First-principles data

| formula | space group | functional | result |
|---|---|---|---|
| SbCH₃Cl₂ | Pm, #6 | r2SCAN+rVV10 | volume per atom 23.6 Å³ per atom |
| Ru2Os5B4 | R-3m | r2SCAN meta-GGA | incompressibility 368 GPa |
| Dy₃CdC | Pm3̄m, #221 | r2SCAN+rVV10 | volume per atom 23.5 Å³ per atom |
| K₃O(NO₂) | I4cm, #108 | GGA-PBE | net magnetic moment μ 0.00 μB per atom |
| MgAl3TiN5 | P3m1 | HSE06 hybrid DFT | calculated energy band gap 2.40 eV |
| CaBeSi | P6₃/mmc, #194 | r2SCAN meta-GGA | incompressibility 66 GPa |
| MnPtAs | Pmmn, #59 | r2SCAN meta-GGA | theoretical density 10.76 g cm⁻³; energy relative to competing phases 279 meV atom⁻¹; cohesion energy 4.28 eV atom⁻¹; total DOS at the Fermi energy 0.38 per eV per atom |
| TbZr₃NbGa₃ | C2/m, #12 | GGA-PBE | theoretical density 7.54 g cm⁻³; energy relative to competing phases 57 meV atom⁻¹; total DOS at the Fermi energy 1.04 per eV per atom |